Calculated properties

With DFT-r2SCAN, we obtain for Ba3PtO6 (space group C2/m) a logarithmic derivative of the magnetic moment with respect to volume of 0.04 and a bulk modulus of elasticity of 94.2 GPa.
Calculations on BaPd2Zn5 (space group Immm) with DFT-r2SCAN yield a real part of the dielectric constant at a wavelength of 633 nm of -20 and an imaginary part of the dielectric constant at a wavelength of 633 nm of 12.